Computed values

[DFT-PBEsol] ZnInGaO4 [R3m, no. 160], potassium incorporated on the indium sublattice, ordered model, charge -2 (remark: its small supercell probably lowers the symmetry): on-site spring constant k_min of potassium in the most compliant direction = 3.5 eV/Å², K self-force constant in the principal direction of intermediate stiffness = 8.9 eV/Å², on-site IFC of K (stiffest axis) = 8.9 eV/Å²